formula	space group	theory	remark	formation energy [eV per atom]
monoclinic Ge₂Sb₂Se₂Te₃	No. 8	vdW-DF	doubtful: it includes the strain energy of another functional's geometry	-0.02
trigonal PbAl₂	No. 164	PET-MAD-S 1.6 (machine-learned potential)	-	0.31
rhombohedral Cd₂SSe	No. 166	optB88-vdW	-	-0.64
rhombohedral BiCu	No. 166	revPBE	doubtful: it includes the strain energy of another functional's geometry	0.27
monoclinic Zn₂CdCuO₄	No. 6	PBE	-	-1.02
Zr3Ti4N7	C2/m	WC	-	-2.15
antiperovskite GaCr₃N	-	LDA	-	-0.48
Cu2CoAuP2	Pmn21	PBE	-	-0.05